| crystal | space group | system | method | remark | result |
|---|---|---|---|---|---|
| zinc-blende SiC | - | substitutional manganese impurity at the silicon site, M_tot = 2 μ_B at q = +1, M_tot = 3 μ_B at q = 0 | r²SCAN | the carrier changes its orbital on the way; from an extrapolated curve; such barriers missed their lab check, and real ones can be far lower | ΔEb for electron capture, q = +1 (classical, from potential energy curves along the configuration coordinate) 0.05 eV |
| interstitial H near the interface of pseudomorphic Al0.5Ga0.5N on GaN(0001) | - | 2.7 Å into the GaN from interface 1, the Ga face, (0001), of GaN against Al0.5Ga0.5N, bonded to 1 N at charge +1, bonded to 3 Ga at charge -1, Fermi level at the VBM of GaN, against H2 molecules | HISS | one site in one model; not checked against measurements | ΔHf (q = 0) 3.13 eV; ΔHf (q = -1) 5.56 eV |
| anatase TiO₂(001) ALD starting surface with 4.7 terminal hydroxyls (OH) per nm² | - | reaction O-Ti(OEt)3* + H2O → O-Ti(OH)(OEt)2* + EtOH (co-reactant's ligand exchange; following O-H* + Ti(OEt)4 → O-Ti(OEt)3* + EtOH; the grafted Ti is bonded to one O and one OH of the surface), periodic surface cell, 1.28 nm² | r2SCAN+rVV10 | - | TS distance between the H and O atoms that become bonded 1.16 Å; TS distance between the Ti and O atoms that become bonded 1.99 Å; R(O-H) in the transition-state geometry, bond broken 1.25 Å; R(Ti-O) in the transition-state geometry, bond broken 2.21 Å; lower bound on the imaginary vibrational wavenumber of the transition state 750 cm^-1 |
| B_Si–H near the SiO₂-on-Si(001) interface, model 2 | - | depth in a-SiO₂ = 0.6 Å, relative to interface 1 | r²SCAN | one site in one model; not checked against measurements | Eb (positive if bound) vs. H_i at a depth of 7.0 Å in Si, at EF = Ev(Si) 1.78 eV; binding energy EB (reference: H interstitial 7.0 Å into the Si, EF = (EC + EV)/2 in Si, positive means bound) 2.17 eV; binding energy with respect to the hydrogen interstitial 7.0 Å deep in the silicon (positive when bound) for a Fermi level at the silicon conduction band edge 2.06 eV |
| amorphous Ga₂O₃ (a-Ga₂O₃) | - | O atom (bonded to 3 Ga at 1.84 to 2.01 Å), no defects, quench #5 | r2SCAN with semicore states | such values missed their lab check; a learned potential made the glass | ¹⁷O quadrupolar coupling constant C_Q 6.07 MHz |
| wet-etch reaction in which aqueous HF₂⁻ breaks the Si-Si bond of silicon modeled as a SiH(SiH₃)₂-SiH₃ cluster | - | 1 M etchant, no further explicit water, associative pathway, an alternative to the lowest one found | ωB97M-V/C-PCM//B3LYP-D4 | this method missed its lab check; with so few waters the barrier may be far off | Gibbs free energy of activation ΔG‡ at 25 °C for the greatest climb from the reactants or any previously reached minimum 89.5 kJ/mol |
| bare Co(0001) | - | reaction BH3 → BH2* + H* (dissociative adsorption), 0.84 nm² cell | transition-state theory on r2SCAN+rVV10 | this method missed its lab check on barriers | log10 of the rate coefficient in s⁻¹ for crossing the barrier out of the adsorbed state at 100 °C 10.4; log10 of the rate coefficient in s⁻¹ for crossing the barrier out of the adsorbed state at 200 °C 11.1; log10 of the rate coefficient in s⁻¹ for crossing the barrier out of the adsorbed state at 300 °C 11.5; log10 of the rate coefficient in s⁻¹ for crossing the barrier out of the adsorbed state at 400 °C 11.9 |
| gaseous SbMe(tBu) | - | name: (tert-butyl)(methyl)antimony | ωB97M-V//ωB97X-D3(BJ) | not checked against measurements | adiabatic ionization energy (AIE) 7.17 eV |
| α-Al₂O₃ | R3̄c, rhombohedral | substitutional hafnium impurity at the aluminum site next to a substitutional silicon impurity at the aluminum site, charge -1, spin 1/2, about C3 symmetry, nucleus: O with 4 Al at 1.83 to 1.99 Å, 4.14 Å from the atom with the most spin, mean of 3 alike | HSE06 | this charge is never the stable one | ¹⁷O isotropic hyperfine coupling constant -5.61 MHz; anisotropic ¹⁷O hyperfine coupling constant b (A∥ = a + 2b) -0.49 MHz; e²qQ/h for ¹⁷O 2.14 MHz; asymmetry of the EFG tensor 0.89; Voronoi atomic spin population ρ 0.003 electrons; integrated s spin density inside the atomic PAW sphere 0.001 electrons |
| amorphous In-Ga-Zn oxide (In:Ga:Zn = 3:2:1) | - | In atom (bonded to 5 O; 3.32 Å from the defect) at an O vacancy with one H 2.9 Å away (charge -1; as H on metal; the missing O was bonded to 1 In, 1 Ga and 2 Zn; the metals nearest to the vacant site are Ga at 1.7 Å, In at 1.9 Å, Zn at 2.2 Å, Zn at 2.3 Å and In at 3.6 Å) | r²SCAN | not checked against measurements; a learned potential made the glass; it may ionize in a larger cell; metals trap two of the electrons, and in HSE06 such forms are almost never as stable as charge +1; without the cell's charged background, about 0.2 eV higher per unit of positive charge; with the core hole its sign may differ | initial-state chemical shift of the In 1s binding energy from its mean in the defect-free film 0.14 eV; initial-state indium 1s core-electron binding energy minus that of the same atom without the defect -0.21 eV |
| alpha-quartz SiO₂ | P3₂21, trigonal | substitutional phosphorus impurity at the silicon site next to a vacancy on the silicon sublattice, M_tot = 0 μ_B at q = -1, M_tot = 1 μ_B at q = -2 | DD-r2SCAN | one charge is never the lowest (negative U) | mass-weighted displacement ΔQ between charge states -1 and -2 10.53 amu^½ Å; ΔR_max between charge states -1 and -2 1.40 Å |
| a 6-atom Fe cluster on bare β-Si3N4(0001) | - | lowest form found, unreacted with the surface | r2SCAN+rVV10 | this method missed its lab check; its magnetic state differs between methods; the surface is metastable, as it has a lower form; the flat form isn't level | island binding energy per atom with respect to well-separated adatoms (> 0 if bound) -0.37 eV; energy per atom relative to the bulk metal 0.42 eV; per-atom atomisation energy of the adsorbed cluster into gas-phase atoms, leaving the clean slab 4.46 eV; energy to split into supported clusters of 4 and 2 atoms -0.99 eV; energy to split into supported clusters of 3 and 3 atoms -1.37 eV |
| InGaZnO₄ (amorphous, bare surface) | - | reaction WF6 → WF5* + F* (dissociative adsorption), slab area 1.16 nm² per cell | RPBE//r2SCAN+rVV10 | not checked against measurements; a surface atom is also pulled from its site; one patch of a glass that a learned potential made | ΔE from the isolated reactants to the product at the lowest-energy site found -1.44 eV |
| gas-phase silylation ScCp2Cl + SiH4 → Sc(SiH3)CpCl + CpH | - | - | ωB97X-D3(BJ) | - | length of the newly formed Sc–Si bond in the first product 2.69 Å; Mayer bond order (MBO) of the newly formed Sc–Si bond in the first product 0.90; first product's Hirshfeld charge on scandium 0.50 e; interatomic distance R(H-C) of the newly created bond in the second product 1.11 Å; Mayer bond order (MBO) of the newly formed H–C bond in the second product 0.92 |
| amorphous In-Zn-O with In:Zn = 1:2 | - | O atom (bonded to 1 In and 3 Zn at 1.98 to 2.08 Å), no defects, quench #6 | LAK on r2SCAN geometries | such values missed their lab check; a learned potential made the glass | ¹⁷O quadrupolar coupling constant C_Q -3.04 MHz |
| otherwise H-saturated Ge(001)(2×1) | - | reaction SnH2* → Sn* + H2(g) (elimination from an adsorbed fragment; the group's H leaves with one of its own H atoms) bridging neighbouring atoms of two dimers in one row (Ge and Ge), periodic surface cell, 2.56 nm² | transition-state theory on rev-vdW-DF2//r2SCAN+rVV10 | not checked against measurements | log10 k (k in s⁻¹) at 300 °C 1.8; log10 k (k in s⁻¹) at 400 °C 3.5; log10 k (k in s⁻¹) at 500 °C 4.8 |
| Mo₃Si | Pm3̄n, cubic | substitutional lithium impurity at the silicon site | r²SCAN | - | Bader charge on Li 0.81 e; local magnetic moment on Li 0 Bohr magnetons; V_rel -0.3 Å3; shortest Li-Mo interatomic distance 2.73 Å |
| aqueous cleavage of the Ge-Ge bond of GeH-Ge at a corner of a ten-atom cage cut from germanium and capped with H, as on a (111) face (a cluster model of germanium) by F⁻ | - | 3 more waters included explicitly, 1 mol dm⁻³ etchant, proceeds directly with no adduct | ωB97M-V/SMD//B3LYP-D4 | this method missed its lab check; no saddle was found, so a constrained structure stands in for it | G(TS1) − G(separated reactants) for Ge-F formation and Ge-Ge cleavage at 25 °C 141.9 kJ/mol |
| single Mo adatom on monolayer h-BN under 1.5% of biaxial tension | - | - | rev-vdW-DF2 | the same calculation in r2SCAN+rVV10 missed its lab check on barriers; a barrier under about 0.01 eV isn't resolved | adatom migration barrier for hopping in the most favorable direction 0.003 eV |
| ordered Hf₀.₅Zr₀.₅O₂ | Pc, monoclinic | substitutional titanium impurity at the hafnium site next to hydrogen at an interstitial site, polar orthorhombic phase, Hf and Zr in alternate (001) planes, charge 0, spin 1/2, about C1 symmetry, nucleus: Zr with 7 O at 2.04 to 2.26 Å, 3.33 Å from the atom with the most spin | PBEsol on HSE06 geometries | - | Voronoi atomic spin population ρ 0.013 electrons |
| non-crystalline HfAl₂O₅ | - | one triplet O2 molecule, bottleneck geometry for a single cell: centre to nearest atom of the empty glass 1.74 Å, shortest guest–glass separation O···Al 1.92 Å | PBE0-D3(BJ) on r2SCAN+rVV10 geometries | not checked against measurements; a learned potential made the glass; bonds of the glass change; the search can miss sites where the gas takes an electron or reacts; for the intact gas, which may also react with the glass; what the saddle joins is unconfirmed; the gas is partly an ion, which semilocal DFT favours; some of the gas's spin passes to the glass; one of the path's saddles is unconfirmed, so the barrier may be too low; a lower path may be missing; the top is approximate, as no saddle converged | bottleneck energy of the easiest permeation path through the glass, relative to the permeant in vacuum 4.80 eV; diffusion barrier (highest point on the lowest-barrier path through the glass, relative to the lowest-energy site) 4.00 eV |
| (2×1) Si(100) with Cl on every dimer atom, one each | - | etch step (*Si)2SiCl2 + Br(g) → (*Si)SiBrCl2 + *Si• (Br• breaking the Si-Si back bond; once the site has reacted with 1 Cl2), 1.18 nm^2 surface supercell | RPBE//r2SCAN+rVV10 | r2SCAN+rVV10 missed its lab check on barriers; includes the strain of a crowded layer; semilocal DFT tends to lower or remove radicals' barriers; the path was followed in a higher electronic state; without the halogen atom's spin-orbit coupling | ΔETS (relative to the separated reactants) 0.45 eV |
| polar orthorhombic ZrO₂ (space group Pca2_1) with 6.25% of the cations replaced by Sr and 12.5% by Ta | - | cell and ions relaxed to zero stress, single Zr₂₆Ta₄Sr₂O₆₄ SQS cell | PBEsol | not checked against measurements | ε∞ (mean) 5.51 |
| monoclinic ZrO2 | P21/c | Nb on Zr's site, charge -1, spin 1, about C1 symmetry, nucleus: O with 2 Zr at 2.01 to 2.09 Å and 1 Nb at 2.13 Å, 2.13 Å from the atom with the most spin | r2SCAN on HSE06 geometries | in a test radical the isotropic part was over 25% off the all-electron value | ¹⁷O isotropic hyperfine coupling constant -0.40 MHz; anisotropic ¹⁷O hyperfine coupling constant b (A∥ = a + 2b) 1.09 MHz |